Simulation summary

We ran r2SCAN+rVV10 on C13H14BrNO2S2 [P-1] and found that its hole mass (at 8° from a) is 7.7 m_e, its hole mass (at 6° from c) is 15 m_e and its hole mass (at 7° from the normal to the ac plane) is 31 m_e. We ran DFT-r2SCAN on barium lanthanum niobium oxide (Ba3LaNb3O12) [#160] and found that its hole mass (in the ab plane) is 4.0 m_e and its hole mass (along c) is 5.0 m_e. We ran r2SCAN+U on Zn2NiMn3O8 [C2/m] and found that its hole mass (along b) is 1.5 m_e, its hole mass (at 15° from the normal to the bc plane) is 1.8 m_e and its hole mass (at 15° from c) is 3.4 m_e. When sodium scandium vanadium oxide (Na4Sc3VO8) [#166] is calculated with r2SCAN+U, the hole mass (in the ab plane) is 5.0 m_e. We ran r2SCAN+U+rVV10 on Tl2CoBr2F2 [#12] and found that its hole mass (along a) is 0.64 m_e, its hole mass (normal to the ab plane) is 1.5 m_e and its hole mass (along b) is 1.6 m_e. We ran DFT-r2SCAN on lithium aluminum osmium oxide (Li4AlOsO6) [#5] and found that its hole mass (along b) is 3.2 m_e, its hole mass (at 19° from c) is 6.0 m_e and its hole mass (at 19° from the normal to the bc plane) is 8.9 m_e. When Cs3ErY2S6 [C2/m] is calculated with r2SCAN+rVV10, the hole mass (along b) is 0.73 m_e, the hole mass (along a) is 0.73 m_e and the hole mass (normal to the ab plane) is 4.8 m_e. When Y2CuGe4O12 [#2] is calculated with DFT-r2SCAN, the hole mass (at 20° from the normal to the bc plane) is 2.6 m_e, the hole mass (at 13° from the normal to the ab plane) is 2.9 m_e and the hole mass (at 17° from b) is 23 m_e.